At the r2SCAN level, tetragonal Mg₂Hf₂Ti (No. 139) shows an a-axis length of 3.018 Å, a cell parameter along the c axis of 23.19 Å, a density of 7.129 g/cc and an average nearest-neighbor distance of 2.995 Å.